DFT results

formula & symmetry & system & theory & remark & surface energy γ [J m⁻²] \\
\hline
CrO(PO4) & Pnma & (100) surface & r2SCAN+rVV10 & - & 0.96 \\
trigonal Ti$_3$InSe$_6$(0001) & P$\bar{3}$m1, no. 164 & - & r2SCAN+rVV10 & - & 0.19 \\
double perovskite CaSr$_2$TeO$_6$(011) & - & - & r2SCAN & - & 1.25 \\
orthorhombic CoBa$_2$O$_3$(110) & Immm, no. 71 & - & r2SCAN+rVV10 & - & 0.75 \\
hexagonal TaTmB$_4$(11$\bar{2}$4) & P6/mmm, no. 191 & - & r2SCAN & - & 2.76 \\
orthorhombic Cu$_2$GeS$_3$(010) & Imm2, no. 44 & - & r2SCAN & - & 0.38 \\
hexagonal Rh$_5$Y(10$\bar{1}$2) & P6/mmm, no. 191 & - & r2SCAN & - & 2.09 \\
W5N6 & P63/mcm & (21-30) surface & r2SCAN & - & 2.98 \\
calcite-type FeBO3 & R-3c & (10-14) surface & r2SCAN & - & 0.80 \\
tetragonal Mo$_2$GdLiO$_8$(123) & I$\bar{4}$, no. 82 & - & r2SCAN+U & perhaps lowered by a distortion & 0.65 \\
tetragonal MoTa$_2$(110) & I4/mmm, no. 139 & - & r2SCAN & - & 2.72 \\
orthorhombic CaBa$_2$As$_2$(010) & Ibam, no. 72 & - & r2SCAN+rVV10 & - & 0.55 \\
trigonal TiLaSbO$_6$(0001) & P312, no. 149 & - & r2SCAN & perhaps lowered by a distortion & 1.18 \\
Ac2AuO2 & I4/mmm & (001) surface & r2SCAN & - & 0.65 \\
monoclinic H$_3$O$_2$(11$\bar{1}$) & C2/c, no. 15 & - & r2SCAN+rVV10 & - & 0.28 \\
monoclinic RhZnLa$_2$O$_6$(10$\bar{2}$) & P2$_1$/c, no. 14 & - & r2SCAN & - & 1.33 \\